Calculated properties

Dy2Ba3P4S16 (space group Pbcn, No. 60) by r2SCANh (remark: 4f levels left out) → calculated band-gap energy 3.4 eV
ICl (space group P21/c) by HSE06 (remark: it relaxed far from the starting structure) → calculated band-gap energy 3.1 eV